{"formula": "A15 elemental iron", "sg": "Pm-3n", "xc": "BEEF-vdW", "magnetization M [Bohr magnetons per atom]": 2.46, "experiment": "Fe (Im-3m): saturation moment per atom 2.22 μB (ground state)"}
{"formula": "Cu2CaAs2", "sg": "P-3m1", "xc": "PET-OMAD-S (machine-learned potential)", "remark": "doubtful: the cell is unstable against strain in DFT", "bulk elastic modulus [GPa]": 72}
{"formula": "VCoPtPd", "sg": "I-4m2", "xc": "r²SCAN", "remark": "doubtful", "cell parameter a [angstrom]": 3.803, "lattice constant c [angstrom]": 7.592}
{"formula": "Ga10InAlP8As4", "sg": "Cm", "xc": "GGA-PBEsol", "electron band mass [m0]": 0.09}